Task: estimate the DFT-r2SCAN result for trigonal nickel zinc silicide (Ni₂ZnSi₂) [P3̄m1].
Answer: volume-normalised absorption cross-section of a small spherical particle in water over 400–700 nm 13 μm²/μm³ and volume-normalised absorption cross-section of a small spherical particle in water over 700–1350 nm 7.9 μm²/μm³

Q: What does DFT-r2SCAN give for trigonal As2 Eu1 O6 [P3̄1m]?
A: The volume-normalised absorption cross-section of a small spherical particle in water over 400–700 nm is 0.61 μm²/μm³ and the volume-normalised absorption cross-section of a small spherical particle in water over 700–1350 nm is 6.2 μm²/μm³.

Task: estimate the DFT-r2SCAN result for Zr6O2N [Pnnm].
Answer: volume-normalised absorption cross-section of a small spherical particle in water over 400–700 nm 14 μm²/μm³ and volume-normalised absorption cross-section of a small spherical particle in water over 700–1350 nm 4.9 μm²/μm³

Task: estimate the DFT-r2SCAN result for LaPt3Sn [P4mm].
Answer: volume-normalised absorption cross-section of a small spherical particle in water over 400–700 nm 15 μm²/μm³ and volume-normalised absorption cross-section of a small spherical particle in water over 700–1350 nm 4.6 μm²/μm³